PBEsol predicts that the (110) face of TiNiAl2 (space group #123) (8.0 Å film) has a surface energy per unit area of 1.91 J/m^2.